Ni2La3 (R-3c) by r²SCAN => interband imaginary permittivity ε″ at 0.5 eV 84, interband imaginary permittivity ε″ at 0.75 eV 58, interband imaginary permittivity ε″ at 1 eV 39, interband imaginary permittivity ε″ at 1.25 eV 30, interband imaginary permittivity ε″ at 1.5 eV 26, interband imaginary permittivity ε″ at 2 eV 20
Au6LaCa2 (P6/mmm) by r²SCAN => interband imaginary permittivity ε″ at 3 eV 6.2, interband imaginary permittivity ε″ at 5 eV 5.2
La4Pd12Au (Im-3m) by r²SCAN => interband imaginary permittivity ε″ at 0.5 eV 18, interband imaginary permittivity ε″ at 0.75 eV 16, interband imaginary permittivity ε″ at 1 eV 15, interband imaginary permittivity ε″ at 1.25 eV 16, interband imaginary permittivity ε″ at 1.5 eV 19, interband imaginary permittivity ε″ at 2 eV 16
Y2Ir4ZnGa3 (P-4m2) by r²SCAN => interband imaginary permittivity ε″ at 0.5 eV 35, interband imaginary permittivity ε″ at 0.75 eV 36, interband imaginary permittivity ε″ at 1 eV 32, interband imaginary permittivity ε″ at 1.25 eV 24, interband imaginary permittivity ε″ at 1.5 eV 26, interband imaginary permittivity ε″ at 2 eV 24
Pb3Zr5O (P63/mcm) by r²SCAN => interband imaginary permittivity ε″ at 3 eV 14, interband imaginary permittivity ε″ at 5 eV 11
InRh5Ca2B2 (P4/mbm) by r²SCAN => interband imaginary permittivity ε″ at 0.5 eV 76, interband imaginary permittivity ε″ at 0.75 eV 29, interband imaginary permittivity ε″ at 1 eV 27, interband imaginary permittivity ε″ at 1.25 eV 19, interband imaginary permittivity ε″ at 1.5 eV 15, interband imaginary permittivity ε″ at 2 eV 16
ZnPt3Sr2Si4 (P-4m2) by r²SCAN => interband imaginary permittivity ε″ at 0.5 eV 59, interband imaginary permittivity ε″ at 0.75 eV 42, interband imaginary permittivity ε″ at 1 eV 22, interband imaginary permittivity ε″ at 1.25 eV 22, interband imaginary permittivity ε″ at 1.5 eV 20, interband imaginary permittivity ε″ at 2 eV 12
SnRh2LaAs (P4/nmm) by r²SCAN => interband imaginary permittivity ε″ at 0.5 eV 42, interband imaginary permittivity ε″ at 0.75 eV 34, interband imaginary permittivity ε″ at 1 eV 31, interband imaginary permittivity ε″ at 1.25 eV 25, interband imaginary permittivity ε″ at 1.5 eV 18, interband imaginary permittivity ε″ at 2 eV 13
Co4YBaP4 (P4/mmm) by r²SCAN => interband imaginary permittivity ε″ at 0.5 eV 34, interband imaginary permittivity ε″ at 0.75 eV 34, interband imaginary permittivity ε″ at 1 eV 29, interband imaginary permittivity ε″ at 1.25 eV 19, interband imaginary permittivity ε″ at 1.5 eV 14, interband imaginary permittivity ε″ at 2 eV 12
Pd6Au5S (Immm) by r²SCAN => interband imaginary permittivity ε″ at 3 eV 11, interband imaginary permittivity ε″ at 5 eV 5.9
CuRh (R-3m) by r²SCAN => interband imaginary permittivity ε″ at 3 eV 12, interband imaginary permittivity ε″ at 5 eV 5.0
CoFe3 (R-3m) by r²SCAN => interband imaginary permittivity ε″ at 3 eV 16, interband imaginary permittivity ε″ at 5 eV 5.5
RhCrAs (P-62m) by r²SCAN => interband imaginary permittivity ε″ at 0.5 eV 50, interband imaginary permittivity ε″ at 0.75 eV 32, interband imaginary permittivity ε″ at 1 eV 28, interband imaginary permittivity ε″ at 1.25 eV 29, interband imaginary permittivity ε″ at 1.5 eV 25, interband imaginary permittivity ε″ at 2 eV 20
Al3CuNb12 (Pmmm) by r²SCAN => interband imaginary permittivity ε″ at 0.5 eV 154, interband imaginary permittivity ε″ at 0.75 eV 71, interband imaginary permittivity ε″ at 1 eV 39, interband imaginary permittivity ε″ at 1.25 eV 33, interband imaginary permittivity ε″ at 1.5 eV 35, interband imaginary permittivity ε″ at 2 eV 27
AgCuSrSb2 (I-4m2) by r²SCAN+rVV10 => interband imaginary permittivity ε″ at 0.5 eV 10, interband imaginary permittivity ε″ at 0.75 eV 14, interband imaginary permittivity ε″ at 1 eV 17, interband imaginary permittivity ε″ at 1.25 eV 24, interband imaginary permittivity ε″ at 1.5 eV 20, interband imaginary permittivity ε″ at 2 eV 11
ZnPt14Mo (P4/mmm) by r²SCAN => interband imaginary permittivity ε″ at 0.5 eV 157, interband imaginary permittivity ε″ at 0.75 eV 103, interband imaginary permittivity ε″ at 1 eV 94, interband imaginary permittivity ε″ at 1.25 eV 69, interband imaginary permittivity ε″ at 1.5 eV 53, interband imaginary permittivity ε″ at 2 eV 29
Co2Pr2I (P63/mmc) by r²SCAN+rVV10 => interband imaginary permittivity ε″ at 0.5 eV 39, interband imaginary permittivity ε″ at 0.75 eV 17, interband imaginary permittivity ε″ at 1 eV 13, interband imaginary permittivity ε″ at 1.25 eV 16, interband imaginary permittivity ε″ at 1.5 eV 18, interband imaginary permittivity ε″ at 2 eV 18
RuNiHf2 (P4/mmm) by r²SCAN => interband imaginary permittivity ε″ at 0.5 eV 86, interband imaginary permittivity ε″ at 0.75 eV 45, interband imaginary permittivity ε″ at 1 eV 26, interband imaginary permittivity ε″ at 1.25 eV 21, interband imaginary permittivity ε″ at 1.5 eV 20, interband imaginary permittivity ε″ at 2 eV 16
Pd9CuGa2 (P4/mmm) by r²SCAN => interband imaginary permittivity ε″ at 3 eV 12, interband imaginary permittivity ε″ at 5 eV 6.4
Mo2Ta5 (P-1) by r²SCAN => interband imaginary permittivity ε″ at 3 eV 18, interband imaginary permittivity ε″ at 5 eV 17
Ni4ZrB (P6/mmm) by r²SCAN => interband imaginary permittivity ε″ at 0.5 eV 96, interband imaginary permittivity ε″ at 0.75 eV 77, interband imaginary permittivity ε″ at 1 eV 54, interband imaginary permittivity ε″ at 1.25 eV 41, interband imaginary permittivity ε″ at 1.5 eV 33, interband imaginary permittivity ε″ at 2 eV 23
ZnAu6Ti2 (C2/m) by r²SCAN => interband imaginary permittivity ε″ at 3 eV 13, interband imaginary permittivity ε″ at 5 eV 11
La3Cu2Ag (P-3m1) by r²SCAN => interband imaginary permittivity ε″ at 3 eV 8.2, interband imaginary permittivity ε″ at 5 eV 6.2
HfPd4Al5 (P4/mmm) by r²SCAN => interband imaginary permittivity ε″ at 3 eV 8.3, interband imaginary permittivity ε″ at 5 eV 7.3